PBEsol on r2SCAN geometries predicts that an extra Pt atom in amorphous TaN (relaxed from the largest voids, mean over sites) (remark: not checked against measurements; a learned potential made the glass) has a dissolution energy relative to bulk Pt of 0.35 eV.
r2SCAN ΔSCF on r2SCAN+rVV10 geometries predicts that an O atom (bonded to H and C, and to Si of the surface) of intact adsorbed MeOH on clean p(2×2)-reconstructed Si0.5Ge0.5(100) surface with asymmetric dimers (at a coverage of 0.82/nm²) (remark: one random arrangement of the alloy; less sure, as electrons probably drifted into a level that the hole pulls down) has an E_B(O 1s) (adsorbate-free surface E_vac = 0, calibrated to one experimental line) of 539.72 eV.